When F-43m ZnSe with [Br_Se] = 1.4×10²¹ cm⁻³ (6.25% of Se sites) (periodic array of neutral dopants, at the undoped r2SCAN lattice) is calculated with DFT (r2SCAN) (remark: not checked against measurements), the shift of the Fermi level relative to the conduction band edge due to spin-orbit coupling (rigid-band undoped host, same electron count) is 0.000 eV.

We ran DFT (r2SCAN) on BAs (F-43m) with C on 3.12% of the B sites (1.1×10²¹ cm⁻³) (periodic array of neutral dopants, at the undoped r2SCAN lattice) (remark: not checked against measurements) and found that its shift of the Fermi level relative to the conduction band edge due to spin-orbit coupling (rigid-band undoped host, same electron count) is 0.000 eV.